1. freestanding ZrO₂ membrane with (110) faces and 6 cation layers, derived from the tetragonal P42/nmc polymorph, indexed on a 3.6 × 3.6 × 5.2 Å cell, with 4 H2O taken up on each face per 26 Å² cell: one-shot HSE06 on r2SCAN+rVV10 orbitals and geometries (remark: not checked against measurements; some molecules are loosely bound and turn easily; sensitive to the arrangement of H) change in ionization potential relative to the bare film (from the bulk VBM, averaged over both surfaces) -1.39 eV
2. gas-phase reaction Ti(NEtMe)4 → Ti(NEtMe)3 + NEtMe: ωB97M(2)//PBE0-D3(BJ) (remark: not checked against measurements) bond-breaking enthalpy at 298 K 341.8 kJ/mol
3. melt-quenched amorphous InGaZnO₄ (quench rate 3 K/ps), O atom (bonded to 2 Ga and 1 Zn; 2.18 Å from the defect) at interstitial H (charge +1; as a hydroxyl; nearest metals Zn at 2.4 Å, In at 2.7 Å, Zn at 2.9 Å, Ga at 3.0 Å and Zn at 3.0 Å): DFT-r2SCAN (remark: such values missed their lab check; a learned potential made the glass; includes a lasting rearrangement of the glass) ¹⁷O QCC (C_Q) -4.62 MHz, asymmetry parameter of the nuclear quadrupole interaction 0.86
4. reaction CHCCH* + O* → CHCC* + OH* on the Mo(321) surface: rev-vdW-DF2 d_TS(C-H), breaking bond 1.46 Å, H···O distance in the TS geometry (bond making) 1.20 Å, rigid-slab imaginary frequency at the first-order saddle point, given as a positive number 1415 1/cm, total net Bader charge of the adsorbed species in the TS geometry -2.39 e, ΔZPE‡ (forward) -0.12 eV
5. isolated system of one neutral magnesium atom and one neutral barium atom, lowest electronic state found, relative to the separate atoms: scalar-relativistic PBE0 (remark: not checked against measurements) two-body interaction energy at 0.2 Å separation 11528.2 eV, two-body interaction energy at 0.25 Å separation 7119.1 eV, two-body interaction energy at 0.3 Å separation 4739.8 eV, two-body interaction energy at 0.35 Å separation 3271.6 eV, two-body interaction energy at 0.4 Å separation 2302.6 eV, two-body interaction energy at 0.45 Å separation 1667.0 eV
6. polar Pca2₁ phase of HfO₂ with 6.25 cat.% La and 6.25 cat.% Nb, (001) film at +2% biaxial strain, one quasi-random Hf28La2Nb2O64 cell: r2SCAN+rVV10 mean Born charge of lanthanum 4.30 e, mean Born charge of hafnium 5.23 e, mean Born charge of niobium 6.12 e, mean Born charge of oxygen -2.61 e
7. CsCl-type PdAl, r2SCAN structure: r2SCAN + Boltzmann transport with a constant mean free path (remark: this method missed its lab check) n_H(295 K) from the magnitude of the mean Hall coefficient 9.46 ×10²² cm⁻³, Hall-effect mobility at 295 K per nm of carrier mean free path 0.813 cm2/V·s
8. 4H-SiC(0001), with one H on each top Si atom, reaction Mo(CO)6 → Mo(CO)5* + CO, 0.98 nm² cell, gas at 10 Pa: transition-state theory on optB88-vdW//r2SCAN+rVV10 (remark: not checked against measurements; on the hexagonally stacked one of this polytype's two terraces) activation energy from the local Arrhenius slope for gaseous product desorption at 250 °C 0.12 eV, base-10 logarithm of the product desorption rate constant in s⁻¹ at 250 °C 12.4
9. O adatom on the Ru(0001) surface with an initial I areal density of 5.9 nm⁻², 1.02 nm² cell: RPBE//rev-vdW-DF2 (remark: the same calculation in rev-vdW-DF2 missed its lab check on clean surfaces) formation energy with H₂O(g) and H₂(g) as reference states 0.51 eV, change in E_ads with respect to the pristine surface (positive = less strongly bound) 0.69 eV
10. F⁺ fragment ion production via e⁻ + IrF(CO) → Ir(CO) + F⁺ + 2e⁻ in the gas phase: ωB97M-V//ωB97X-D3(BJ) (remark: not checked against measurements) thermodynamic threshold energy at 0 K 21.67 eV
11. O vacancy near the a-HfO₂/monolayer-WSe₂ interface, 3.5 Å into the amorphous HfO2 from interface 2, at a site bonded to 4 Hf: HSE06+D3(BJ) (remark: one site in one model) total spin magnetisation in charge state 0 0.00 μB, d_min(Hf–Hf) across the vacancy, q = 0 3.07 Å
12. CuAl [C2/m], Si on Al's site, the 4i Al site whose nearest neighbor is Cu at 2.50 Å, cell with β = 125°: DFT-r2SCAN relaxation volume in a 240-site supercell -1.9 Å^3, minimum interatomic distance between the defect atom and Cu 2.46 Å, Bader charge on the Si point-defect atom -0.09 e
13. amorphous mixed oxide of indium, gallium and zinc in the atomic proportions 2:1:3, O atom (bonded to 2 In and 2 Zn; 2.78 Å from the defect) at an O vacancy (charge 0; the missing O was bonded to 1 In and 2 Zn; nearest metals In at 1.2 Å, Zn at 2.3 Å, Zn at 2.4 Å, In at 3.0 Å and Zn at 3.1 Å): LAK on r2SCAN geometries (remark: such values missed their lab check; a learned potential made the glass; includes a lasting rearrangement of the glass) ¹⁷O QCC (C_Q) 2.98 MHz
14. tetragonal (P42/nmc) HfO2 with Al on 6.25% of the cation sites and compensating vacancies on 1.56% of the O sites, clamped to the polar phase's (111) plane at +3% biaxial strain, in its own lowest orientation, one quasi-random Hf30Al2O63 cell: DFT (LDA) (remark: the same calculation in r2SCAN+rVV10 missed its lab check; the tetragonal cell is distorted, and is tetragonal only on average) average low-frequency dielectric constant at constant strain 37.1, static ε^S_33 in the film frame, fourfold axis at ~55° to the film normal 23.6, lowest principal static dielectric constant at constant strain 19.4, intermediate principal value of the clamped static dielectric tensor 29.7, largest principal static ε_r at constant strain 62.2
15. Si, (Cᵢ–As(Si)) defect complex, net spin 0 μB at charge +1 and 1 μB at charge 0, in a metastable form at charge 0: DD-r2SCAN ΔQ (+1/0) 1.50 amu^½ Å, maximum displacement of any atom between the q = +1 and q = 0 geometries 0.25 Å
16. gaseous TiF(NH3), name: amminefluorotitanium: ωB97M-V without VV10//ωB97X-D3(BJ) (remark: not checked against measurements; a ground state's spin is unsure) electronic contribution to the mean static polarizability 16.2 Å^3
17. non-crystalline SiO₂ with 4.1 surface OH groups per square nanometer, tricarbonyl(cycloheptatriene)molybdenum adsorbed on a full inhibitor layer of acetic acid (bound by AcOH + OH* → C2H3O2* + H2O; 3.4 per nm²), 1.45 nm² cell, gas at 10 Pa: transition-state theory on r2SCAN+rVV10 (remark: not checked against measurements; one patch of a glass that a learned potential made; the slab has a lower form; with estimated vibrations) log10 of the equilibrium site occupancy (fraction of sites) by the intact molecule at 250 °C, neglecting reactions -7.6
18. β-Ga₂O₃, As(Ga), octahedral Ga site, neutral, 1e20 defects/cm³, axes b < c < a: PBEsol (partly with r2SCAN force constants) + T-matrix and Boltzmann transport (remark: the same calculation in r2SCAN missed its lab check) lattice thermal conductivity along the a axis at room temperature 11.7 W/(m K), lattice contribution to the thermal conductivity along [010] at room temperature 19.1 W/(m K), κ_lat normal to the ab plane at room temperature 15.4 W/(m K)
19. AlH(CH₃)₂* + RhCl(CO)₂* → AlH(CH₃)₂Cl* + Rh(CO)₂* step on the (110) surface of RhAl with mixed Al/Rh termination: r2SCAN+rVV10//rev-vdW-DF2 (remark: this method puts whole depositions too far uphill; a bond is so stretched that an adsorbate may be little more than its pieces) reaction energy for separately adsorbed reactants and products -0.85 eV
20. wurtzite GaN with Zn on 4.17% of the cation sites and Nb on 2.08% of the cation sites, stress-free, one quasi-random Ga45Zn2NbN48 cell, uniform polarization reversal through the layered hexagonal structure: r2SCAN+rVV10 volume per cation site (TS) 22.36 Å^3, ratio of lattice constants c/a at the transition state 1.427, computed electronic band gap (at the transition state) 1.85 eV
21. Si-site As at the commensurate B20 CoSi(001)/TiN(111) heterointerface, Ti-terminated on the TiN side, most stable site, one solute atom per 1.15 nm², matched at 6:15 surface cells, rotated by 0°, TiN strained by 1.5% and -2.4%: DFT-r2SCAN (remark: an idealized interface, with no sites tried inside the TiN; the host has moments that may be an artifact; the interface was relaxed in a higher electronic state) shortest As–Co interatomic distance involving the solute 2.33 Å, shortest As–Ti interatomic distance involving the solute 2.58 Å, shortest As–Si interatomic distance involving the solute 2.59 Å, Bader charge of the As solute -0.65 e, atomic volume of the As solute (Voronoi) 13.2 Å^3
22. 5-layer stack of MoS2 in AbA BcB AbA BcB CbC stacking, sites lettered from the bottom, anions in capitals: DFT (LDA) (remark: not checked against measurements) Δz between the facing atomic planes of layers 1 and 2 (bottom layer = 1) 2.893 Å, Δz between the facing atomic planes of layers 2 and 3 (bottom layer = 1) 2.898 Å, Δz between the facing atomic planes of layers 3 and 4 (bottom layer = 1) 2.898 Å, Δz between the facing atomic planes of layers 4 and 5 (bottom layer = 1) 2.925 Å
23. amorphous mixed oxide of indium, gallium and zinc in the atomic proportions 1:1:2, Ga atom (bonded to 5 O at 1.89 to 2.08 Å), defect-free, quenched sample 2: DFT-r2SCAN (remark: such values missed their lab check; a learned potential made the glass) ⁷¹Ga quadrupolar coupling constant C_Q -11.1 MHz, asymmetry parameter of the nuclear quadrupole interaction 0.73
24. amorphous mixed oxide of indium, gallium and zinc in the atomic proportions 1:2:1, Ga atom (bonded to 4 O; 3.66 Å from the defect) at interstitial H (charge +1; as a hydroxyl; nearest metals Ga at 2.3 Å, Zn at 2.4 Å, Ga at 2.5 Å, Zn at 2.7 Å and Ga at 2.9 Å): HSE06 on r2SCAN geometries (remark: such values missed their lab check; a learned potential made the glass) ⁷¹Ga quadrupolar coupling constant C_Q 25.0 MHz